According to rev-vdW-DF2, CH$_2$ on Rh(111) in the presence of preadsorbed EtCp (1.9 ligands/nm²) (1.57 nm² cell) has a shortest bond from adsorbate C to surface Rh of 2.02 Å, a shortest bond from adsorbate H to surface Rh of 1.80 Å and a longest C-H bond length within the adsorbate of 1.22 Å.